First-principles data

HSE06@PBE predicts that BaAl2ZrO6 (P21/c) (-1.2% biaxial strain in the (001) plane) has a calculated energy gap of 5.8 eV.